{"compound": "LaZrPd2", "space_group": "P4/mmm", "system": "(110) surface, 7.1 Å film", "method": "r2SCAN meta-GGA", "workfunction [eV]": 2.98}
{"compound": "TaRu", "system": "(010) film, about 10 Å thick, with Ni for the outermost Ru", "method": "r2SCAN meta-GGA", "workfunction [eV]": 5.03}
{"compound": "LaAu₂ZnAl", "space_group": "No. 119", "system": "(100) surface, 4.2 Å thick", "method": "r²SCAN+SOC", "workfunction [eV]": 3.94}
{"compound": "Y₅AuTe₄", "system": "slab cut parallel to the (001) plane, thickness: approx. 9 Å, indexing: ordered cell", "method": "HISS", "remark": "doubtful: this k-mesh is coarse for a metal", "workfunction [eV]": 3.11}
{"compound": "TaMo₄Se₁₀", "space_group": "No. 1", "system": "freestanding sheet, thickness 1 layer", "method": "MS1", "workfunction [eV]": 5.53}
{"compound": "Y₂FeC₂", "space_group": "No. 12", "system": "(001) surface, 22.5 Å thick", "method": "HSE06 hybrid DFT", "remark": "doubtful", "workfunction [eV]": 2.27}
{"compound": "LaSc2Ga4", "space_group": "Immm", "system": "(100) surface, 6.1 Å film", "method": "DFT (PBEsol)", "workfunction [eV]": 3.59}
{"compound": "MgAuSb", "system": "(110) film, about 11 Å thick (on the ordered crystal's own axes)", "method": "vdW-DF2", "workfunction [eV]": 4.10}
{"compound": "TaW5Mo4", "space_group": "P4/mmm", "system": "(110) surface, 8.9 Å film", "method": "rev-vdW-DF2", "workfunction [eV]": 4.93}
{"compound": "ZrNiBi", "space_group": "No. 63", "system": "freestanding sheet, layer count 2", "method": "DFT-LDA", "workfunction [eV]": 4.48}
{"compound": "ScZr₂Co", "space_group": "No. 62", "system": "(100) surface, 6.2 Å thick", "method": "HSE06 hybrid DFT", "workfunction [eV]": 3.45}
{"compound": "LaYZn2In2", "space_group": "P-3m1", "system": "(11-20) surface, 7.0 Å film", "method": "AM05", "workfunction [eV]": 3.23}
{"compound": "YCo₂Ga₂", "space_group": "No. 139", "system": "(100) surface, 4.0 Å thick", "method": "DFT (PBEsol)", "workfunction [eV]": 4.06}
{"compound": "Mg₂HfZn₃", "system": "slab cut parallel to the (101) plane, ~12 Å slab cut parallel to {310} of the cubic parent structure, with In occupying the outermost Mg sites", "method": "HSE06 hybrid DFT", "workfunction [eV]": 4.32}
{"compound": "KAgF₃", "space_group": "No. 62", "system": "(001) surface, 12.0 Å thick", "method": "r²SCAN+SOC", "remark": "doubtful: the cells may differ in a second way, such as a distortion that only some of them made, so their differences needn't come from the stated change", "workfunction [eV]": 6.25}
{"compound": "Ag8As", "space_group": "I4/mmm", "system": "(100) surface, 17.3 Å film", "method": "DFT-LDA", "workfunction [eV]": 4.38}
{"compound": "Sc₂NiGa", "space_group": "No. 123", "system": "(110) surface, 9.1 Å thick", "method": "r2SCAN meta-GGA", "workfunction [eV]": 3.78}
{"compound": "BaAuGe", "space_group": "No. 187", "system": "(112̄0) surface, 8.9 Å thick", "method": "DFT (PBEsol)", "workfunction [eV]": 3.22}
{"compound": "CdIn2GeAs4", "space_group": "I-42m", "system": "(100) surface, 15.1 Å film", "method": "HSE06 hybrid DFT", "workfunction [eV]": 3.93}
{"compound": "NbIr", "system": "slab cut parallel to the (001) plane, film thickness ~10 Å", "method": "vdW-DF", "workfunction [eV]": 3.74}
{"compound": "Rh2ZnB", "space_group": "Cmcm", "system": "(110) surface, 8.4 Å film", "method": "r2SCAN meta-GGA", "workfunction [eV]": 4.19}
{"compound": "IrRh4", "space_group": "I4/m", "system": "(110) surface, 4.2 Å film", "method": "DFT-LDA", "workfunction [eV]": 4.65}
{"compound": "Ta2NbW3Mo6", "space_group": "Immm", "system": "(001) surface, 13.4 Å film", "method": "HSE06 hybrid DFT", "workfunction [eV]": 4.63}
{"compound": "Y₄CoAg", "space_group": "No. 15", "system": "(010) surface, 12.1 Å thick", "method": "HSE06 hybrid DFT", "workfunction [eV]": 3.18}
{"compound": "LiTaO₂", "space_group": "No. 194", "system": "(112̄0) surface, 4.3 Å thick", "method": "DFT-LDA", "workfunction [eV]": 2.99}
{"compound": "PtAg3Zn4", "system": "(110) film, about 8 Å thick, with In for the outermost Ag", "method": "DFT (PBEsol)", "workfunction [eV]": 4.32}
{"compound": "Ti₂RhC", "space_group": "No. 166", "system": "(112̄0) surface, 8.9 Å thick", "method": "r²SCAN+SOC", "workfunction [eV]": 3.55}
{"compound": "Nb₂VW", "space_group": "No. 225", "system": "(110) surface, 6.7 Å thick", "method": "r2SCAN meta-GGA", "workfunction [eV]": 4.74}
{"compound": "MnFe₃Co", "space_group": "No. 44", "system": "(100) surface, 4.8 Å thick", "method": "r2SCAN meta-GGA", "remark": "doubtful: the cells may differ in a second way, such as a distortion that only some of them made, so their differences needn't come from the stated change", "workfunction [eV]": 4.00}
{"compound": "SnCoGe", "space_group": "No. 216", "system": "(110) surface, 18.7 Å thick", "method": "DFT-LDA", "workfunction [eV]": 4.80}
{"compound": "Mg4CuZn", "space_group": "I422", "system": "(100) surface, 9.8 Å film", "method": "DFT (PBEsol)", "workfunction [eV]": 3.60}
{"compound": "Ir₆Al₂B", "system": "slab cut parallel to the (111) plane, ~9 Å thick, indexed on the ordered crystal's axes, outermost Al replaced by In", "method": "DFT-LDA", "workfunction [eV]": 5.37}